Computed values

Formula; Case; Method; Remark; Result
zincblende BAs; hydrogen atom occupying an arsenic lattice site, charge -1, 1 unpaired electron, H relaxed off the site; r2SCAN; -; distance of the hydrogen atom from its nominal lattice position 0.93 Å
isolated Mn⁰–Zr⁰ atom pair; lowest electronic state found, head-on collision, by centre-of-mass energy; scalar-relativistic MP2; not checked against measurements; "distance of closest approach at 100 eV 0.988 Å; distance of closest approach at 300 eV 0.795 Å; distance of closest approach at 1000 eV 0.586 Å; distance of closest approach at 3000 eV 0.4059 Å"
pristine RuAl (110) facet; "surface Ru atom (bonded to H, 6 Al and 4 Ru; level with the adsorbate-free surface's top heavy atom) beside intact adsorbed SiH3(NiPr2), coverage 1.00 per nm²"; PBEsol ΔSCF on r2SCAN+rVV10 geometries; "its lab check passed, but had no case like this; at best metastable, as a reacted form is lower"; binding energy offset of the ruthenium 3d5/2 photoemission peak from the substrate's own peak -0.03 eV
Si2Cl6* → SiCl2SiCl3* + Cl* on the Si-terminated NiSi2(111) surface; -; harmonic transition-state theory on rev-vdW-DF2; this method missed its lab check on barriers; "log10 of the forward rate coefficient in s⁻¹ at 200 °C 5.7; log10 of the forward rate coefficient in s⁻¹ at 300 °C 6.9; log10 of the forward rate coefficient in s⁻¹ at 400 °C 7.7; log10 of the reverse reaction rate per site in s⁻¹ at unit coverages and 300 °C -2.7; log10 of the reaction probability per gas-surface collision at 300 °C -6.3"
amorphous InGaZnO_x (In/Ga/Zn molar ratio 3/1/2); Zn atom (bonded to 4 O at 1.92 to 2.00 Å), defect-free, quenched sample 4; r2SCAN; "such values missed their lab check; a learned potential made the glass"; "⁶⁷Zn quadrupolar coupling constant C_Q 12.9 MHz; electric-field-gradient (EFG) asymmetry η 0.14"
nitrogen incorporated in place of oxygen in an amorphous Ga-Zn-O network (Ga-to-Zn ratio of 2 to 1); at an O site originally bonded to Ga at 1.89 Å, Ga at 1.93 Å, Ga at 1.96 Å, Fermi level at the conduction band minimum, against ½N2 and ½O2; HISS; "a learned potential made the glass; not checked against measurements, and a related check on crystals missed; a single hole may be bound too weakly; one site in one model"; defect formation energy, q = 0 4.75 eV
freestanding (100)-oriented HfO2 thin film 6 cation layers thick, cut from the ferroelectric orthorhombic Pca2_1 phase; polar axis c, 1×2 cell, bare, doped with 1 La for Hf and 1 interstitial H per 51 Å² cell, dopants in the outermost cation layer; PBEsol on r2SCAN+rVV10 geometries; "not checked against measurements; the doped film is only metastable"; "ΔE_sol (host + hexagonal La2O3 + H2O → doped host + monoclinic HfO2) -2.009 eV per La; change in vacuum-level offset upon doping (face nearer the dopants minus far face) -1.08 eV"
near-interface Si dangling-bond defect (two Ge neighbors, one O neighbor) in HfO2/SiO2/strained Si0.75Ge0.25(001) (lattice-matched in plane to Si); 0.4 Å into the Si0.75Ge0.25 from interface 4, the lower (001) face of Si0.75Ge0.25 against SiO2, total charge 0, reaction: Si-H + H2O → Si-OH + H2; HISS; "one path at one site in one model; the molecule starts bonded to another atom; the products have a lower arrangement; not checked against measurements"; energy change of the reaction (products minus reactants) 1.05 eV